{"compound": "monoclinic O6 Si2 Sn1", "space_group": "C2, monoclinic", "system": "-2.25% biaxial strain parallel to (001), zero out-of-plane strain", "method": "GGA-PBEsol", "mh* (harmonic average over directions) [m₀]": 3.008, "energy relative to the unstrained structure [meV atom⁻¹]": 3.790, "avg. in-plane stress (+ = tension) [GPa]": -1.603}
{"compound": "B3N2P", "space_group": "Cm", "system": "+2.4% uniaxial strain along [010], other dimensions held", "method": "GFN1-xTB (tight binding)", "calculated lowest direct bandgap [eV]": 2.792}
{"compound": "InAl3N4", "space_group": "P3m1", "system": "-3.6% uniaxial strain along [0001]", "method": "GW (G0W0 from PBEsol)", "calculated lowest direct bandgap [eV]": 2.918}
{"compound": "rhombohedral Hg2 S6 Te1 Zn5", "space_group": "R3m, rhombohedral", "system": "biaxially strained by +1% in the (0001) plane", "method": "DFT-LDA", "calculated band gap Eg [eV]": 0.00}
{"compound": "tetragonal silver selenide Ag3Se2", "space_group": "P-421m, tetragonal", "system": "in the Cu3Se2 lattice", "method": "r²SCAN", "density of states N(E) averaged over approximately EF ± 0.2 eV [states/eV per atom]": 0.623}
{"compound": "LaHF", "space_group": "F-43m", "system": "at 12 GPa", "method": "GGA-PBE", "lowest zone-center optical phonon frequency (negative if imaginary) [cm-1]": 309.5}
{"compound": "rhombohedral aluminum bismuth iron oxide AlBiFe2O6", "space_group": "R3, rhombohedral", "system": "in the ScBiFe2O6 lattice", "method": "GGA-PBEsol", "density of states at the Fermi energy [states/eV per atom]": 0.582, "degree of spin polarisation around EF [%]": -100, "maximum local spin moment [μ_B]": 3.664}
{"compound": "hexagonal As2 Bi1 Cd3 N1", "space_group": "P-6m2, hexagonal", "system": "under 6 GPa", "method": "GGA-PBE", "density of states N(E) averaged over approximately EF ± 0.2 eV [states/eV per atom]": 0.243}
{"compound": "tetragonal lead calcium tin oxide PbCaSn2O6", "space_group": "P4/mmm, tetragonal", "method": "GGA-PBEsol", "calculated lowest direct bandgap [eV]": 1.522}
{"compound": "CuTeMoO6", "system": "sheet", "method": "GGA-PBEsol", "ionisation energy [eV]": 7.35}
{"compound": "tetragonal barium zirconium tin oxide Ba3Zr2SnO9", "space_group": "P4/mmm, tetragonal", "method": "MACE-MPA-0 (machine-learned potential)", "K0 [GPa]": 142}
{"compound": "trigonal cesium gold sulfide CsAu3S2", "space_group": "P-3m1, trigonal", "method": "r²SCAN", "electron effective mass m* [m₀]": 0.38}